DFT results

Crystal, System, Theory, Remark, Result
rock salt GaN with Mg on 12.5% of the cation sites and Ge on 12.5% of the cation sites, "stress-free, one quasi-random Ga36Mg6Ge6N48 cell", DFT (LDA), the same calculation in r2SCAN+rVV10 missed its lab check, energy relative to the wurtzite phase 672.2 meV per formula unit
low quartz (SiO2), "Sn–Ga complex (Sn_{Si}–Ga_{Si}), in its lowest form at each charge", hybrid DFT (HSE06), not checked against measurements, relaxation volume (charge 0) 18.6 Å³